Computed values

| crystal | symmetry | case | theory | result |
|---|---|---|---|---|
| IrLiNa2O4 | P2/m | temp. 300 K | r²SCAN | lattice thermal conductivity (a) 3.9 W/(m K); lattice thermal conductivity (b) 14 W/(m K); lattice thermal conductivity (c) 4.5 W/(m K) |
| Ba2GeS2Te2 | P21/m | temp. 600 K | r2SCAN+rVV10 | lattice thermal conductivity 0.64 W/(m K); isotopically pure lattice thermal conductivity 0.65 W/(m K); lattice thermal conductivity in 100 nm grains 0.55 W/(m K); lattice thermal diffusivity 0.50 mm²/s; isochoric heat capacity 1.28 MJ/(m³ K); heat capacity weighted anharmonic linewidth percent of frequency 5.5 |